Calculated properties

We ran r²SCAN on LuIn2Sn (space group #123) and found that its crystallographic density Dx is 8.96 g/cm3, its ΔE vs. competing phases is 26 meV/atom, its atomisation energy per atom is 3.48 eV/atom and its D(EF) is 0.43 per eV per atom.
We ran PBEsol on Nb4SiTe4 (space group #55) and found that its volume per atom is 25.9 A^3/atom.
We ran r²SCAN on the (010) surface of CaTh4Bi5 (space group Immm) and found that its work function is 3.20 eV.
When MgCd2ZnO4 (space group Imma) is calculated with strained cells' levels (r2SCAN, without spin-orbit coupling), the hole deformation potential is 1.7 eV.
We ran r²SCAN on scheelite ZrGeO4 (remark: with a line 78% as strong at 484 cm⁻¹) and found that its frequency of the most intense Raman mode above 50 cm⁻¹ is 374 cm⁻¹.
When KNa2GaO3 (space group #62) is calculated with r2SCANh, the high-frequency relative permittivity is 2.71, the lowest optical phonon frequency ω_opt(Γ) is 48 cm⁻¹ and the maximum phonon frequency ω_max at Γ (with NAC) is 778 cm⁻¹.
When the (312) surface of Ta2Ga (space group I4/mcm) is calculated with r²SCAN, the surface formation energy is 2.64 J m⁻².
When Ga5P3Se3 (space group #25) is calculated with r²SCAN, the optical dielectric constant calculated with r2SCAN is 8.21.